Simulation summary

1. monoclinic ZrO2 (P21/c), interstitial O next to interstitial O, charge +1, spin 1/2, about C1 symmetry, nucleus: Zr with 8 O at 2.05 to 2.83 Å, 2.83 Å from the atom with the most spin: DD-PBE0 on HSE06 geometries ⁹¹Zr quadrupole coupling constant CQ -35.9 MHz, spin-up minus spin-down electron count in the atom's Voronoi cell -0.002 electrons
2. bare Mo(110) surface, reaction EtSH → C2H5S* + H* (EtSH = ethanethiol), lateral cell area 1.12 nm², under 10 Pa of gas: transition-state theory on r2SCAN+rVV10 (remark: this method missed its lab check on sticking probabilities; an upper limit; no saddle was found) log10 of the reactive sticking probability at 250 °C 0.0
3. cubic SiC (3C, F-43m) with 6.25% of the silicon atoms replaced by tellurium (3.0×10²¹ cm⁻³), periodically doped with neutral impurities, r2SCAN cell parameters from before doping, excluding SOC: TASK on r2SCAN geometries (remark: not checked against measurements) EF relative to the CB edge (undoped host, rigid bands, equal number of added electrons) 1.512 eV, rigid-band density of states at the Fermi level of the undoped host at the same electron concentration 7.5e+21 per eV per cm³
4. the aqueous cleavage of the Hf-O bond of Hf(OH)3-OAl(OH)2(H2O) (a cluster model of doped or mixed HfO2) by HF with H3O⁺, 3 further explicit waters, etchant at 1 mol/L, its parts already together, a path on which the metal first binds the new group: ωB97M-V/C-PCM//B3LYP-D4 (remark: this method missed its lab check; the change with temperature is unreliable; the metal has fewer neighbors than in many solids, so may react far more easily than its film; the metal may hold too few waters; ωB97M-V's barriers on metals are below measured ones; forms with a further bridge, which can be much lower, were left out) lg(k/s⁻¹) per bond from Eyring theory at 80 °C and c(preassociated etchant) = 1 mol/L 5.5
5. bare W(110) surface, reaction ZrCl4 → ZrCl3* + Cl* at a full inhibitor layer of (dimethylamino)trimethylsilane (bound by SiMe3(NMe2) → SiC5H14N* + ½ H2; 2.0 per nm²), lateral cell area 1.48 nm², under 10 Pa of gas: transition-state theory on r2SCAN+rVV10 (remark: not checked against measurements; a higher saddle may lie on the way; an unconfirmed saddle; the inhibitors move aside, over an unknown barrier; with estimated vibrations) Arrhenius activation energy Ea with the adsorbed state as initial state, T = 250 °C 0.28 eV, log10 of the pre-exponential factor for the reaction from the adsorbed state in s⁻¹ at 250 °C 13.1, log10 k_fwd (k_fwd in s⁻¹, adsorbed reactant) at 250 °C 10.4, base-10 logarithm of the reverse rate coefficient in s⁻¹ at 250 °C 5.8, log10 of the site-normalized forward reaction rate in s⁻¹ at 250 °C, treating the reaction as irreversible 4.2
6. amorphous Ga-Zn-O with Ga:Zn = 5:1, Ga atom (bonded to 4 O at 1.85 to 1.87 Å) (the lower in coupling of 2 such), pristine structure from quench run 2: HSE06 on r2SCAN geometries (remark: such values missed their lab check; a learned potential made the glass) ⁷¹Ga quadrupolar coupling constant C_Q 14.6 MHz
7. I–H bond scission in adsorbed HI on Ru(0001) with an I precoverage of 5.9 × 10^14 cm⁻², surface cell area 1.02 nm²: harmonic transition-state theory on RPBE//rev-vdW-DF2 (remark: the saddle is mainly another motion than the bond's breaking; the reactant is unbound in this method, so this means little) lg(k_fwd/s⁻¹) at 200 °C 11.1, lg(k_fwd/s⁻¹) at 300 °C 11.5, lg(k_fwd/s⁻¹) at 400 °C 11.7
8. ceria (CeO2) (#225), Si substituting for Ce: DD-RSH-CAM nearest-neighbour Si–O distance, charge state +4 1.63 Å, displacement of Si from the lattice site in charge state +4 0.55 Å, nearest-neighbour Si–O distance, charge state +3 1.65 Å, displacement of Si from the lattice site in charge state +3 0.90 Å, nearest-neighbour Si–O distance, charge state 0 1.63 Å, displacement of Si from the lattice site in charge state 0 1.01 Å
9. Ruddlesden-Popper-type Ba3Ti2O7, (001) film at 0% biaxial strain, space group Fmm2, the ideal Ruddlesden-Popper cell's axes a ≤ b, single domain at 0 K and fixed strain: PBEsol (remark: the same calculation in r2SCAN+rVV10 missed its lab check; functionals disagree on how polar it is; the cell is polar, so this may be a frozen ferroelectric's response) orientationally averaged static dielectric constant 57.5, static dielectric constant perpendicular to the film 28.7, total (electronic + ionic) dielectric constant along a 71.9, static permittivity in the b direction 71.9, static dielectric constant along c 28.7
10. an O vacancy with added F near the interface of amorphous SiO2 on amorphous InGaZnO4 (model 2), 1.3 Å into the amorphous InGaZnO4 from interface 2: HSE06 (remark: one site in one model) net spin moment, q = +1 0.00 Bohr magnetons, d(F–Zn), shortest bond of the F atom, q = +1 2.189 Å, q_IAO(F), charge state +1 -0.59 e
11. gas-phase reaction CoCp(CO)(PF3) → CoCp(CO) + PF3: a collision-limit estimate on CCSD(T)//PBE0-D3(BJ) (remark: not checked against measurements; a large T1 diagnostic) common logarithm of an upper bound on the high-pressure-limit rate constant in s⁻¹ at 200 °C 0.4, common logarithm of an upper bound on the high-pressure-limit rate constant in s⁻¹ at 300 °C 3.8, common logarithm of an upper bound on the high-pressure-limit rate constant in s⁻¹ at 400 °C 6.2
12. wurtzite-type AlN with gadolinium substituted on 16.7% of the cation sites, zero stress, single Al40Gd8N48 SQS, homogeneous polarization switching via the nonpolar h-BN-like phase: r²SCAN spontaneous polarization Ps (half the switched charge along c) 121.0 μC/cm²
13. reaction Co(EtCp)* + H* → Co* + EtCpH* on Co(0001), EtCpH: 1-ethylcyclopentadiene: optB88-vdW//rev-vdW-DF2 (remark: the same calculation in rev-vdW-DF2 missed its lab check; only an estimate, as no saddle converged) activation barrier from reactants adsorbed at infinite separation 2.12 eV
14. AlMe2Cl on the (0001) face of bare Re, coverage 0.95 per nm², reacted: split into AlC2H6 (on Re) and Cl (on Re), 1 Al-Cl bond opened: r2SCAN+rVV10 (remark: this method missed its lab check; counts from the monomer, though the vapour can be largely dimers; other products may be lower) adsorption energy of the reacted state relative to the gas-phase molecule (negative if exothermic) -2.37 eV
15. amorphous SiO2 with 4.1 OH/nm², reaction Mo(CO)6 → Mo(CO)5* + CO at a full inhibitor layer of butyl(dimethylamino)dimethylsilane (bound by SiMe2(nBu)(NMe2) + H* → SiC6H15* + C2H7N; 2.1 per nm²), less one molecule per cell,, 1.45 nm² supercell: r2SCAN+rVV10 (remark: not checked against measurements; one patch of a glass that a learned potential made; the slab has a lower form) apparent activation energy relative to the separated reactants 0.77 eV, reaction barrier from the adsorbed state 1.36 eV, ETS(inhibited) − ETS(uninhibited), each at its best site 0.40 eV, energy change of reaction from isolated reactants to adsorbed products 0.39 eV, overall reaction energy, separated reactants to separated products 0.60 eV
16. free-standing defect-free H-phase MoS2 monolayer with one Rh adatom, at 4% biaxial tensile strain: HSE06+rVV10 on r2SCAN+rVV10 geometries (remark: not checked against measurements) penetration barrier through the sheet from the landing site 1.58 eV
17. perovskite SrTiO3 supercell of 8 formula units with 2 Ti replaced by Al and 1 O removed, lowest arrangement found, stress-free, space group Amm2: HSE06 on r2SCAN+rVV10 geometries (remark: not checked against measurements; its symmetry isn't settled) theoretical electronic band gap 3.2 eV
18. amorphous In-Zn oxide (In:Zn = 2:1), In atom (bonded to 5 O at 2.12 to 2.21 Å), defect-free, quenched sample 2: HSE06 on r2SCAN geometries (remark: such values missed their lab check, which had only other elements; a learned potential made the glass) QCC C_Q for In-115 284 MHz
19. reduced-density amorphous InGaZnO4 (ρ = 5.24 g cm⁻³), In atom (bonded to 6 O; 3.83 Å from the defect) at an O vacancy (charge 0; the missing O was bonded to 2 In, 1 Ga and 1 Zn; nearest metals Ga at 1.6 Å, Zn at 1.7 Å, In at 2.5 Å, In at 3.2 Å and Ga at 3.8 Å): HSE06 on r2SCAN geometries (remark: such values missed their lab check, which had only other elements; a learned potential made the glass) QCC C_Q for In-115 256 MHz
20. amorphous HfO2 with 6.7 OH/nm², HfCl4 adsorbed on a full inhibitor layer of acetic acid (bound by AcOH + OH* → C2H3O2* + H2O; 6.7 per nm²), less one molecule per cell,, lateral cell area 1.19 nm², under 10 Pa of gas: transition-state theory on r2SCAN+rVV10 (remark: not checked against measurements; one patch of a glass that a learned potential made; with estimated vibrations) log10(equilibrium coverage) of the molecularly adsorbed species at 250 °C, as a fraction of sites and with reactions neglected 0.0
21. additional H atom in a-WSi2, in one cell, at the most stable site, with nearby atoms W 1.84, W 1.92, Si 2.27 Å away, without zero-point energy: RPBE on rescaled r2SCAN geometries (remark: not checked against measurements; a cell of the glass isn't fully settled; a learned potential made the glass) solution energy per atom at the most stable site relative to H2 gas 0.22 eV
22. AlN(0001), with NH2 on three in four of the top Al atoms and NH3 on the rest, etch step *Al + *NH2 + HI(g) → *Al-I + NH3(g) (HI turning NH2 into NH3), 1.00 nm² cell: r2SCAN+rVV10 (remark: one edge is a state of the slab's back; other bonds change too; the polar slab has an unscreened field) highest occupied energy level of the slab relative to vacuum after the reaction step and removal of any gaseous product -4.92 eV, E_LUMO − E_vac of the slab (after the step, any gaseous product desorbed) -3.11 eV
23. a-Si3N4 surface at coverages of 4.3 nm⁻² for F and 4.3 nm⁻² for NH, aniline adsorbed, lateral cell area 1.16 nm², under 10 Pa of gas: transition-state theory on ωB97M-V//r2SCAN+rVV10 (remark: not checked against measurements; one patch of a glass that a learned potential made; the slab has a lower form) log10(equilibrium coverage) of the molecularly adsorbed species at 250 °C, as a fraction of sites and with reactions neglected -5.9
24. amorphous indium gallium zinc oxide with an atomic ratio of In:Ga:Zn = 1:1:4, Zn atom (bonded to 5 O; to 4 O without the defect; 2.74 Å from the defect) at interstitial H (charge +1; as a hydroxyl; nearest metals Zn at 2.3 Å, Zn at 2.4 Å, Zn at 2.4 Å, Zn at 2.6 Å and Zn at 2.7 Å): HSE06 on r2SCAN geometries (remark: such values missed their lab check; a learned potential made the glass; includes a lasting rearrangement of the glass) QCC C_Q for Zn-67 22.7 MHz
25. the gas-phase dissociation tBuCl⁺ → CH3CClCH3 + CH3⁺, parent molecule: tert-butyl chloride: ωB97M-V//ωB97X-D3(BJ) (remark: not checked against measurements; the ion is at best metastable) reaction energy for dissociation at 0 K 3.11 eV
26. crystalline MgF2 (P42/mnm), etch reaction MgF2(s) + HCl(g) → MgFCl(g) + HF(g): ωB97M-V//r2SCAN+rVV10 (remark: only r2SCAN+rVV10 has a lab check's verdict) energy of the overall reaction per atom removed 3.96 eV
27. wurtzite-type AlN with scandium substituted on 12.5% of the cation sites, zero stress, single Al42Sc6N48 SQS, homogeneous polarization switching via the nonpolar h-BN-like phase: r2SCAN+rVV10 V/N_cation at the transition state 20.50 Å³, c/a ratio in the transition-state geometry 1.302, theoretical electronic band gap (at the transition state) 3.0 eV
28. gas-phase dissociative ionization e⁻ + TaCl5(thf) → TaCl4(thf)⁺ + Cl + 2 e⁻, thf: tetrahydrofuran: B2GP-PLYP-D3(BJ)//ωB97X-D3(BJ) (remark: not checked against measurements) 0 K thermochemical threshold energy 10.11 eV
29. isolated neutral N–Ru diatomic system, lowest potential curve found, separated-atom asymptote set to zero: scalar-relativistic Hartree-Fock (remark: not checked against measurements) interaction energy at a separation of 1 Å 31.06 eV, interaction energy at a separation of 1.1 Å 16.41 eV, interaction energy at a separation of 1.2 Å 8.372 eV, interaction energy at a separation of 1.3 Å 4.171 eV, interaction energy at a separation of 1.4 Å 2.300 eV
30. clean (100) surface of TiC, reaction HfCl4 → HfCl3* + Cl* at a full inhibitor layer of butanethiol (bound by BuSH → C4H9S* + H*; 2.5 per nm²), less one molecule per cell,, lateral cell area 1.21 nm², under 10 Pa of gas: transition-state theory on rev-vdW-DF2//r2SCAN+rVV10 (remark: not checked against measurements; the product can fall back, so it assumes a further step that takes 1 s; with estimated vibrations) base-10 logarithm of the per-site net rate in s⁻¹ at 150 °C, assuming no competing reactions -12.8, base-10 logarithm of the per-site net rate in s⁻¹ at 250 °C, assuming no competing reactions -10.2, base-10 logarithm of the per-site net rate in s⁻¹ at 350 °C, assuming no competing reactions -8.4
31. the gas-phase dissociative ionization e⁻ + BCl2(dmp) → BCl(dmp) + Cl⁺ + 2 e⁻, dmp: 3-dimethylaminopropyl: ωB97M-V//ωB97X-D3(BJ) (remark: not checked against measurements) 0 K thermochemical threshold energy 18.17 eV
32. bixbyite In2O3, Li substituting for In, charge state -2, at the In site coordinated by 6 O at 2.13–2.23 Å: r²SCAN (remark: such values missed their lab check, which had only other elements) initial-state In 3d core-level shift (CLS) in binding energy vs. pristine bulk, mean over 2 atoms 3.3 Å from the defect centre -0.85 eV, initial-state In 3d core-level shift (CLS) in binding energy vs. pristine bulk, mean over 4 atoms 3.4 Å from the defect centre -0.86 eV, initial-state In 3d core-level shift (CLS) in binding energy vs. pristine bulk, mean over 3 atoms 3.7 Å from the defect centre -0.65 eV